Crystal & Symmetry & Case & Method & Result \\
\hline
Co$_{7}$Ge & Pmm2 & neutral vacant Co site (VCo) (site 2 of 5), supercell size: 32 atoms & DFT (PBEsol) & density of states N(E) averaged over approximately E$_{F}$ ± 0.4 eV 1.127 states/eV per atom; degree of spin polarisation around E$_{F}$ -52.61 %; total magnetization of the cell 38.42 Bohr magnetons; maximum atom-resolved spin moment 1.700 Bohr magnetons \\
ZrWN$_{2}$ & P$\bar{6}$m2 & neutral W interstitial ($\mathrm{W_{i}}$), supercell size: 32 atoms & HSE12s & density of states N(E) averaged over approximately E$_{F}$ ± 0.4 eV 0.310 states/eV per atom \\